Simulation summary

According to r2SCAN meta-GGA, CaSc2Ga9 [P4/mmm] has a mean Bader charge (Ca) of 1.22 e, a mean Bader charge (Sc) of 1.42 e and a mean Bader charge (Ga) of -0.45 e. At the r2SCAN meta-GGA level, the Mg-Rh-Cu-In compound MgRhCuIn [Pmmm] shows a quadrupole coupling size (In) of 184 MHz and a highest NQR line (In) of 30.7 MHz. At the r2SCAN meta-GGA level, Ba3Pb2(BO3)3Cl [C222_1] shows a distance to the next valence band of 0.27 eV. According to r2SCAN meta-GGA, YMgPt [P-62m] (remark: metallic, and in good metals electrons carry most of the heat) has a bulk over shear modulus of 3.47, a longitudinal sound speed of 3.96 km/s, a transverse sound speed of 1.81 km/s, a mean sound speed of 2.04 km/s, a Debye temperature of 219 K and a minimum lattice thermal conductivity of 0.55 W/(m K). At the r2SCAN meta-GGA level, calcium cobalt carbide (CaCoC) [P2_1/c] shows an absorption of a small sphere in water (400 to 700 nm) of 17 μm²/μm³ and an absorption of a small sphere in water (700 to 1350 nm) of 5.2 μm²/μm³. According to r2SCAN shifted to the HSE06 gap, radium actinium platinum oxide (RaAc2PtO5) [P4/mbm] has a refractive index at 589 nm (across c) of 2.23 and a refractive index at 589 nm (along c) of 2.26. At the r2SCAN meta-GGA level, the W-Cr-Ni compound WCr2Ni9 [P4/mmm] (remark: metallic, and in good metals electrons carry most of the heat) shows a bulk over shear modulus of 2.08, a longitudinal sound speed of 5.89 km/s, a transverse sound speed of 3.19 km/s, a mean sound speed of 3.56 km/s, a Debye temperature of 472 K and a minimum lattice thermal conductivity of 1.4 W/(m K). At the r2SCAN meta-GGA level, BaMg3 [Fm-3m] shows an electrons per atom (filled shells, Ba 5p) of 6.0 and a band centre from the Fermi level (filled shells, Ba 5p) of -13.65 eV. According to r2SCAN meta-GGA, the Fe-Pd-Au compound FePd8Au3 [P-1] has a volume of 15.4 Å³/atom. According to r2SCAN meta-GGA, BaAg9In4 [I4/mcm] has a mean Bader charge (Ba) of 1.35 e, a mean Bader charge (Ag) of -0.26 e and a mean Bader charge (In) of 0.25 e. At the r2SCAN meta-GGA level, the Co-Pt compound Co2Pt [C2/m] shows a calculated band gap with spin-orbit coupling of 0.00 eV. According to r2SCAN+rVV10, C11H17NO3 [P1] has a gap slope with pressure of -69.2 meV/GPa, a calculated gap slope with log volume of 0.75 eV, a calculated least direct gap slope with log volume of 0.76 eV and a hydrostatic bulk modulus of 10.8 GPa.